Simulation summary

r2SCAN meta-GGA run on ScMg2Rh (space group I4/mmm, No. 139) finished: plasma frequency ω_p = 4.37 eV, rms electron group velocity at E_F = 6.14 ×10⁵ m/s, resistivity–mean free path product (ρλ) = 16.4 ×10⁻¹⁶ Ω m², minimum plasma energy ħω_p = 4.25 eV, maximum plasma frequency = 4.61 eV, ρλ along the most favorable axis = 14.0 ×10⁻¹⁶ Ω m²
r2SCAN meta-GGA run on Y2CuGa (space group P21/m, No. 11) finished: plasma frequency ω_p = 2.23 eV, rms electron group velocity at E_F = 2.78 ×10⁵ m/s, resistivity–mean free path product (ρλ) = 30.4 ×10⁻¹⁶ Ω m², minimum plasma energy ħω_p = 1.81 eV, maximum plasma frequency = 2.45 eV, ρλ along the most favorable axis = 25.6 ×10⁻¹⁶ Ω m²
r2SCAN meta-GGA run on Ti4TaN4 (space group I4/m, No. 87) finished: plasma frequency ω_p = 3.40 eV, rms electron group velocity at E_F = 3.44 ×10⁵ m/s, resistivity–mean free path product (ρλ) = 16.6 ×10⁻¹⁶ Ω m², minimum plasma energy ħω_p = 2.82 eV, maximum plasma frequency = 3.65 eV, ρλ along the most favorable axis = 14.5 ×10⁻¹⁶ Ω m²
r2SCAN+rVV10 run on SrZn (space group P63/mmc, No. 194) finished: plasma frequency ω_p = 3.44 eV, rms electron group velocity at E_F = 4.68 ×10⁵ m/s, resistivity–mean free path product (ρλ) = 22.9 ×10⁻¹⁶ Ω m², minimum plasma energy ħω_p = 3.18 eV, maximum plasma frequency = 3.91 eV, ρλ along the most favorable axis = 17.5 ×10⁻¹⁶ Ω m²
r2SCAN meta-GGA run on Sc2Mn4Ga3C3 (space group C2/c, No. 15) finished: plasma frequency ω_p = 1.94 eV, rms electron group velocity at E_F = 2.44 ×10⁵ m/s, resistivity–mean free path product (ρλ) = 35.5 ×10⁻¹⁶ Ω m², minimum plasma energy ħω_p = 0.98 eV, maximum plasma frequency = 2.40 eV, ρλ along the most favorable axis = 25.5 ×10⁻¹⁶ Ω m²
r2SCAN meta-GGA run on HfAg4 (space group I4/m, No. 87) finished: plasma frequency ω_p = 3.58 eV, rms electron group velocity at E_F = 6.31 ×10⁵ m/s, resistivity–mean free path product (ρλ) = 26.1 ×10⁻¹⁶ Ω m², minimum plasma energy ħω_p = 3.28 eV, maximum plasma frequency = 4.11 eV, ρλ along the most favorable axis = 20.2 ×10⁻¹⁶ Ω m²
r2SCAN meta-GGA run on Sr10Nb5O14N5 (space group C2/m, No. 12) finished: plasma frequency ω_p = 1.78 eV, rms electron group velocity at E_F = 5.60 ×10⁵ m/s, resistivity–mean free path product (ρλ) = 91.9 ×10⁻¹⁶ Ω m², minimum plasma energy ħω_p = 0.03 eV, maximum plasma frequency = 2.71 eV, ρλ along the most favorable axis = 43.1 ×10⁻¹⁶ Ω m²
r2SCAN meta-GGA run on AgCo5S8 (space group F-43m, No. 216) finished: plasma frequency ω_p = 1.73 eV, rms electron group velocity at E_F = 2.41 ×10⁵ m/s, resistivity–mean free path product (ρλ) = 42.3 ×10⁻¹⁶ Ω m², degree of spin polarization of the current = 99 %
r2SCAN meta-GGA run on SrCuGa3 (space group Cmcm, No. 63) finished: plasma frequency ω_p = 5.73 eV, rms electron group velocity at E_F = 8.61 ×10⁵ m/s, resistivity–mean free path product (ρλ) = 13.5 ×10⁻¹⁶ Ω m², minimum plasma energy ħω_p = 5.19 eV, maximum plasma frequency = 6.35 eV, ρλ along the most favorable axis = 11.2 ×10⁻¹⁶ Ω m²
r2SCAN meta-GGA run on ErWC2 (space group Pnma, No. 62) finished: plasma frequency ω_p = 3.31 eV, rms electron group velocity at E_F = 4.44 ×10⁵ m/s, resistivity–mean free path product (ρλ) = 21.4 ×10⁻¹⁶ Ω m², minimum plasma energy ħω_p = 2.58 eV, maximum plasma frequency = 3.84 eV, ρλ along the most favorable axis = 17.0 ×10⁻¹⁶ Ω m²
r2SCAN meta-GGA run on Sc6Cu2O (space group P21/c, No. 14) finished: plasma frequency ω_p = 0.41 eV, rms electron group velocity at E_F = 1.27 ×10⁵ m/s, resistivity–mean free path product (ρλ) = 410 ×10⁻¹⁶ Ω m², minimum plasma energy ħω_p = 0.37 eV, maximum plasma frequency = 0.45 eV, ρλ along the most favorable axis = 359 ×10⁻¹⁶ Ω m²
r2SCAN meta-GGA run on CoPdSn4 (space group R-3m) finished: plasma frequency ω_p = 4.80 eV, rms electron group velocity at E_F = 7.31 ×10⁵ m/s, resistivity–mean free path product (ρλ) = 17.2 ×10⁻¹⁶ Ω m², minimum plasma energy ħω_p = 4.59 eV, maximum plasma frequency = 4.90 eV, ρλ along the most favorable axis = 16.6 ×10⁻¹⁶ Ω m²